Sn₅GeSi₄ (Imm2) was studied in DFT (r2SCAN), where its unit-cell parameter a equals 4.270 Å, its b equals 21.25 Å, its cell length c equals 6.043 Å, its calculated density equals 4.716 g/cm^3, its avg. NN distance rNN equals 2.548 Å and its mean Si–neighbor distance (4 nearest neighbors) equals 2.586 Å.

GdTeSe₂O (P4/nmm) was studied in DFT-PBEsol, where its unit-cell parameter a equals 4.019 Å, its cell length c equals 13.53 Å, its calculated density equals 6.974 g/cm^3, its avg. NN distance rNN equals 2.517 Å, its minimum first-shell distance around O equals 2.296 Å and its d_max from O to its first coordination shell equals 2.296 Å.

Within DFT (r2SCAN), Ag₅Sn (P-62m) ((0001) in-plane biaxial strain of +1%) is found to have a unit-cell parameter a of 5.158 Å, a cell length c of 4.805 Å, a calculated density of 9.869 g/cm^3, an avg. NN distance rNN of 2.952 Å, a minimum first-shell distance around Ag of 2.949 Å and a d_max from Ag to its first coordination shell of 3.010 Å.

NaIn2I3 (Immm) (-1.5% biaxial strain in the (010) plane) was studied in DFT (r2SCAN), where its unit-cell parameter a equals 4.652 Å, its b equals 6.881 Å, its cell length c equals 14.53 Å, its calculated density equals 4.522 g/cm^3, its avg. NN distance rNN equals 3.282 Å and its minimum first-shell distance around Na equals 3.185 Å.